Computed values

According to PBEsol ΔSCF on r2SCAN+rVV10 geometries, a surface O atom (bonded to Ga and In, and to Ga of the adsorbate; 0.4 Å below the adsorbate-free surface's top heavy atom; one of 2 alike) beside the adsorbed product of the step O-H* + O-GaMe2* → (O)2GaMe* + CH4 (earlier: GaMe3 binds at O-H and loses Me as CH4) on amorphous InGaZnO4 surface with OH at an areal density of 6.9 nm⁻² (coverage 0.86 × 10¹⁴ cm⁻²) (remark: its lab check passed, but had no case like this; one small patch, and a learned potential made the glass; the surface is metastable, as it has a lower form; the product may have lower forms) has a binding energy Eb of the oxygen 1s level with respect to the vacuum level of the surface without adsorbates (calibrated to one measured line) of 535.39 eV and an O 1s binding energy shift relative to the substrate peak of 0.74 eV.

At the PBEsol ΔSCF on r2SCAN+rVV10 geometries level, a C atom (in C9H17N2O3Ti; bonded to H, 2 C and Ti) of the adsorbed product of the step O-Ti(C5H5)(NMe2)2* + O3 → O-Ti(NMe2)2(C5H5O3)* (earlier: TiCp(NMe2)3 binds at O-H and loses NMe2 as HNMe2) on (101) surface of α-cristobalite SiO2 with a single-silanol density of 4.9 nm⁻² (coverage 0.61 × 10¹⁴ cm⁻²) (remark: not checked against measurements; the product may have lower forms) shows a core-level C 1s binding-energy shift (relative to C bonded to H, 2 C and Ti in gaseous TiCp(NMe2)3) of -0.26 eV.

At the PBEsol ΔSCF on HSE06 geometries level, an O atom (bonded to 1 H at 0.98 Å and 2 Al at 1.84 to 1.90 Å; bonded to the added H; 1.7 Å into the amorphous Al2O3 from the interface) at W on In's site with added H (charge +3; spin moment 1 μB; at the interface) in a stack of amorphous Al2O3 on cubic bixbyite In2O3(001) (remark: atoms' shifts narrowly missed their lab check; one small model of the interface; the mean of any spin-split line; includes a wider rearrangement of the stack) shows an O 1s core-level shift relative to the same atom in the defect-free structure of 2.73 eV.

According to r2SCAN+rVV10, Cl/GaN(10-10) with 12.2 Cl atoms nm⁻² adsorbed on the originally clean surface (0.99 nm^2 surface supercell) (remark: a rebuilt layer, which a real surface needn't reach) has a number of cleaved back bonds in the supercell of 16.